First-principles data

Formula  Symmetry  Theory  Result
Ti₄GeC₂P  P6̄m2, No. 187  DFT-r2SCAN  phonon-limited basal-plane resistivity at 300 K 18.21 μΩ·cm; ρph(300 K) along c 36.68 μΩ·cm; λ 0.232; electron mean free path (EMFP) at 300 K 9.253 nm
Pt₂IBr₃  P1, No. 1  DFT-PBEsol  G_VRH 6.68 GPa; E_VRH 16.63 GPa; highest Γ-point phonon frequency of the simulation cell 242.2 cm⁻¹; energy of mixing ΔE_mix (reference states: PtI₂ and PtBr₂, both in space group P21/c) 4.885 meV per atom; polycrystalline Poisson's ratio ν (Hill average) 0.244; longitudinal wave speed cL in a polycrystal 1.647 km/s
TaCoNi  Imma  EAM (force field)  bulk modulus K 183 GPa
ZrCu₂Ni₂Ga  Imm2, No. 44  r2SCAN+rVV10  E_form -0.31 eV atom⁻¹